Calculated properties

We ran DFT-r2SCAN on Ca and W on each other's sites in double perovskite Ca3O6W (charge: 0) and found that its ΔE for site exchange of a nearby atom pair is 4.35 eV. We ran DFT-r2SCAN on Si and Ta on each other's sites in Ba3O26Si4Ta6 (No. 189) (charge: 0) and found that its ΔE for site exchange of a nearby atom pair is 3.38 eV. When Al and Ti on each other's sites in cubic Al3Ti (charge: 0) is calculated with DFT-r2SCAN, the ΔE for site exchange of a nearby atom pair is 1.45 eV. When Sr and Ti on each other's sites in Ruddlesden-Popper O4Sr2Ti (No. 139) (charge: 0) is calculated with DFT-r2SCAN, the ΔE for site exchange of a nearby atom pair is 5.61 eV. When B and Pd on each other's sites in Pd2B (palladium boride) (No. 58) (charge: 0) is calculated with DFT-r2SCAN, the ΔE for site exchange of a nearby atom pair is 5.46 eV. We ran DFT-r2SCAN on Ca and Ga on each other's sites in CaGa2S4 (calcium gallium sulfide) (No. 66) (charge: 0) (remark: ends as another defect, in which an exchanged atom lies far from the site that it was given) and found that its ΔE for site exchange of a nearby atom pair is 3.71 eV. We ran DFT-r2SCAN on Ga and Mg on each other's sites in intermetallic MgPdGa (No. 189) (charge: 0) and found that its ΔE for site exchange of a nearby atom pair is 0.55 eV. When Bi and Fr on each other's sites in Fr3Bi2Cl9 (francium bismuth chloride) (No. 164) (charge: 0) is calculated with r2SCAN+rVV10, the ΔE for site exchange of a nearby atom pair is 3.16 eV. When Cr and V on each other's sites in alpha-MnMoO4-type CrVO4 (C2/m) (charge: 0) is calculated with r2SCAN+U, the ΔE for site exchange of a nearby atom pair is 1.54 eV. When Mg and Ni on each other's sites in Mg3NiO4 (magnesium nickel oxide) (No. 221) (charge: 0) is calculated with r2SCAN+U, the ΔE for site exchange of a nearby atom pair is 0.14 eV. When Cu and Sb on each other's sites in HoCuSb2 (holmium copper antimonide) (No. 129) (charge: 0) is calculated with DFT-r2SCAN, the ΔE for site exchange of a nearby atom pair is 3.06 eV. We ran DFT-r2SCAN on O and P on each other's sites in β-Li3O4P (No. 31) (charge: 0) (remark: ends as another defect, in which an exchanged atom lies far from the site that it was given) and found that its ΔE for site exchange of a nearby atom pair is 14.34 eV.